Calculated properties

- AlB5As6 (space group P-6m2): HSE06@PBE calculated E_gap 0.97 eV
- ordered CdS0.5Te0.5 (space group P3m1): HSE06 calculated E_gap 0.88 eV
- rock-salt GaAs (space group Fm-3m): HSE06 calculated E_gap 0.00 eV [experimental value: GaAs (phase not stated): band gap 1.42 eV (298 K, direct, intrinsic)]
- InGa2AlSb4 (space group Pmm2), -2.25% biaxial strain in the (100) plane, other dimensions held: r2SCAN calculated E_gap 0.65 eV